Computed values

ordered Ba0.5Sr0.5AuSF [P4mm] by HSE06 hybrid DFT -> calculated bandgap energy 1.5 eV
La2Pd2Tl [P4/mbm], at 4.5 GPa by DFT (PBEsol) -> average volume per atom 23 Å^3/atom
ordered La3MnIn0.5Ga0.5S7 [P3], NM calculation by r2SCAN+rVV10 -> calculated smallest direct gap 0.546 eV
SrPbGeSe4 [Ama2] by DFT (PBEsol) -> average volume per atom 28 Å^3/atom